r2SCAN+rVV10 run on a free-standing (100) film of 6 cation layers cut from monoclinic (P21/c) Hf0.5Zr0.5O2, Hf and Zr in alternate planes, with 2 × (O replaced by 2 F) on each face per 27 Å² cell (remark: not checked against measurements) finished: interlayer spacing between cation layers 1 and 2 (numbered from the surface, averaged over both faces) = 2.518 Å, interlayer spacing between cation layers 2 and 3 (numbered from the surface, averaged over both faces) = 2.760 Å, interlayer spacing between cation layers 3 and 4 (numbered from the surface, averaged over both faces) = 2.307 Å
r2SCAN+rVV10 run on vacuum-separated HfO2 (110) slab containing 2 cation planes and constructed from the tetragonal structure (space group P42/nmc), indexed on a 3.6 × 3.6 × 5.2 Å cell, in-plane lattice relaxed, with areas as cut, bare, held to its symmetry (remark: not checked against measurements; the film left that phase as it relaxed, and what it became depends on the search) finished: interlayer spacing between cation layers 1 and 2 (numbered from the surface, averaged over both faces) = 2.693 Å
r2SCAN+rVV10 run on vacuum-separated ZrO2 (112) slab containing 8 cation planes and constructed from the tetragonal structure (space group P42/nmc), indexed on a 3.6 × 3.6 × 5.2 Å cell, 1×2 cell, bare (remark: not checked against measurements; it may have no barrier to the lower form; only metastable) finished: cation interlayer distance d_1,2, counted from the higher-vacuum-level face = 1.590 Å, cation interlayer distance d_2,3, counted from the higher-vacuum-level face = 1.933 Å, cation interlayer distance d_3,4, counted from the higher-vacuum-level face = 1.766 Å, cation interlayer distance d_4,5, counted from the higher-vacuum-level face = 1.878 Å, cation interlayer distance d_5,6, counted from the higher-vacuum-level face = 1.727 Å, cation interlayer distance d_6,7, counted from the higher-vacuum-level face = 2.058 Å